beryllium zinc oxide (BeZn2O3) (space group Imm2, orthorhombic) / r2SCAN+rVV10 / cell volume per atom 9.8 Å^3/atom
niobium telluride (Nb3Te2) (space group I4/mmm, tetragonal), +2% biaxial strain in the (001) plane / HSE06+D3(BJ) (remark: doubtful) / energy difference ΔE with respect to the unstrained lattice 17.30 meV atom⁻¹
intermetallic Al2Ir (space group Pmmm, orthorhombic) / r2SCAN-L / formation energy per atom -0.64 eV atom⁻¹
sodium lanthanum thallium iodide (Na2LaTlI6) (space group R3, rhombohedral), at 1 GPa / r²SCAN / unit cell dimension a 8.017 Å / c 21.97 Å / mass density 4.688 g/cc / average nearest-neighbor distance ⟨d_NN⟩ 3.150 Å / shortest Na–neighbor distance in the first coordination shell 3.120 Å / maximum first-shell Na–neighbour separation r_max 3.216 Å
Mg2BeHgZn2S6 (space group C2, monoclinic) / r²SCAN / hole effective mass (harmonic mean over directions) 0.641 m0 / maximum zone-centre vibrational frequency of the computational cell 514.1 cm⁻¹
cesium silver hafnium fluoride (CsAgHfF6) (space group P312, trigonal), +6.75% shear strain between [1-100] and [11-20] / HSE / average nearest-neighbor distance ⟨d_NN⟩ 2.173 Å / shortest Ag–neighbor distance in the first coordination shell 2.484 Å / maximum first-shell Ag–neighbour separation r_max 2.540 Å
Ca4NAsTe (space group Cmcm, orthorhombic) / GGA-PBEsol / bulk modulus 54 GPa
Y3NO3 (space group R-3m) / PET-OMAD-S (machine-learned potential) (remark: without LO-TO splitting) / highest Γ-point phonon frequency 653 cm⁻¹